DFT results

* GaN, C-C pair (C_Ga–C_N): HSE06 (remark: the host may rearrange around C_Ga–C_N(+4); C_Ga–C_N(+4) may not be converged; the host may rearrange around C_Ga–C_N(+3)) transition level above valence band (+4/+3) 0.56 eV, transition level below conduction band (+4/+3) 2.64 eV
* Ca4Nb2O9 [P21/c], interstitial Ca: HSE06 (remark: further charges may be stable) transition level above valence band (+2/+1) 4.26 eV, transition level below conduction band (+2/+1) 0.69 eV
* Ca2SiSe4 [Pnma], interstitial Si: DD-RSH-CAM transition level above valence band (-1/-2) 4.06 eV, transition level below conduction band (-1/-2) 0.15 eV
* leiteite ZnAs2O4, Se on the As site (Se_As), site 4e at 0.49 0.72 0.91: DD-RSH-CAM transition level above valence band (+1/-1) 3.84 eV, transition level below conduction band (+1/-1) 2.18 eV
* CdSiAsP [I212121], O on As's site: r2SCAN with HSE06 band edges transition level above valence band (+1/-1) 1.06 eV, transition level below conduction band (+1/-1) 0.79 eV
* MgCaP2O7 [No. 2], vacant Ca site (Va_Ca): r2SCAN with HSE06 band edges transition level above valence band (-1/-2) 2.38 eV, transition level below conduction band (-1/-2) 4.83 eV
* bixbyite In2O3 [Ia-3], Ga on In's site next to Mo on In's site: PBE0 transition level above valence band (+3/+2) 2.04 eV, transition level above valence band (+2/+1) 2.83 eV
* Ca5Ge3O11 [No. 2], N on the O site (N_O), site 2i at 0.37 0.34 0.42: HSE06 transition level above valence band (+1/0) 0.21 eV, transition level below conduction band (+1/0) 4.98 eV, transition level above valence band (0/-1) 1.52 eV, transition level below conduction band (0/-1) 3.67 eV
* Ba4O3 [No. 215], Cl on the O site (Cl_O): r2SCAN+rVV10 with HSE06 band edges transition level above valence band (0/-1) 0.29 eV, transition level below conduction band (0/-1) 0.17 eV
* C6H3Cl2OTl [No. 14], N on the O site (N_O): r2SCAN+rVV10 with HSE06 band edges (remark: further charges may be stable) transition level above valence band (0/-1) 1.86 eV, transition level below conduction band (0/-1) 1.92 eV
* Mg8B5N10I [Imma], Mg vacancy, site 8i at 0.2 0.25 0.03: HSE06 transition level above valence band (-1/-2) 1.63 eV, transition level below conduction band (-1/-2) 2.30 eV
* Zn4P6N12S [No. 217], S-on-Zn antisite defect (S_Zn): DD-RSH-CAM transition level above valence band (+3/+2) 0.78 eV, transition level below conduction band (+3/+2) 6.07 eV, transition level above valence band (+2/+1) 1.57 eV, transition level below conduction band (+2/+1) 5.28 eV, transition level above valence band (+1/0) 2.14 eV, transition level below conduction band (+1/0) 4.71 eV
* ZnCdGe2P4 [No. 82], vacant P site (Va_P): DD-RSH-CAM transition level above valence band (+1/0) 0.52 eV, transition level below conduction band (+1/0) 1.40 eV, transition level above valence band (0/-1) 0.78 eV, transition level below conduction band (0/-1) 1.14 eV
* InGaZnO4 [P2/m], Sn on In's site next to a vacancy of In, an ordered alloy: HSE06 transition level above valence band (-1/-2) 1.22 eV, transition level below conduction band (-1/-2) 1.76 eV
* InCdPS [No. 160], vacant S site (Va_S): DD-RSH-CAM transition level above valence band (+2/0) 0.85 eV, transition level below conduction band (+2/0) 0.94 eV
* La2GeI2 [No. 166], N on the Ge site (N_Ge): r2SCAN+rVV10 with HSE06 band edges transition level above valence band (+1/0) 0.69 eV, transition level below conduction band (+1/0) 0.02 eV
* corundum (Al2O3), Cl-O pair (Cl_O–O_i): PBE0 transition level above valence band (+2/+1) 1.26 eV, transition level above valence band (+1/-1) 4.22 eV
* NbO2 [No. 88], F on the O site (F_O), site 16f at 0.1 0.4 0.01: r2SCAN with HSE06 band edges (remark: further charges may be stable) transition level above valence band (+1/0) 1.27 eV, transition level below conduction band (+1/0) 0.01 eV
* WBa2O3F4 [No. 9], La on the Ba site (La_Ba), site 4a at 0 0.12 0: DD-RSH-CAM (remark: further charges may be stable) transition level above valence band (+1/0) 5.88 eV, transition level below conduction band (+1/0) 1.52 eV
* monoclinic GaTe, N on the Te site (N_Te), site 4i at 0.34 0 0.32: r2SCAN+rVV10 with HSE06 band edges transition level above valence band (0/-1) 0.12 eV, transition level below conduction band (0/-1) 1.56 eV
* ilmenite-type MgSiO3, interstitial H atom (H_i): DD-RSH-CAM transition level above valence band (+1/-1) 7.47 eV, transition level below conduction band (+1/-1) 2.73 eV
* W2Sr3O9 [No. 15], C on the O site (C_O), site 8f at 0.24 0.43 0.26: r2SCAN with HSE06 band edges transition level above valence band (+4/+2) 2.57 eV, transition level below conduction band (+4/+2) 1.73 eV, transition level above valence band (+2/+1) 2.73 eV, transition level below conduction band (+2/+1) 1.57 eV
* Ag5KS3 [No. 190], F on the S site (F_S), site 6h at 0.09 0.87 0.25: HSE06 transition level above valence band (+1/0) 1.18 eV, transition level below conduction band (+1/0) 0.03 eV
* chalcopyrite Ga2AsP, P interstitial (P_i): r2SCAN with HSE06 band edges transition level above valence band (+1/0) 0.80 eV, transition level below conduction band (+1/0) 1.25 eV, transition level above valence band (0/-1) 0.98 eV, transition level below conduction band (0/-1) 1.07 eV